HCO adsorbed on Rh(211) precovered with 5.6 Cl per nm², 1.07 nm² cell / optB88-vdW//rev-vdW-DF2 (remark: the same calculation in rev-vdW-DF2 missed its lab check on clean surfaces) / ΔE_form with CH4, H2O and H2 gases as the energy reference 1.53 eV / E_ads − E_ads(clean surface), positive if weaker 0.48 eV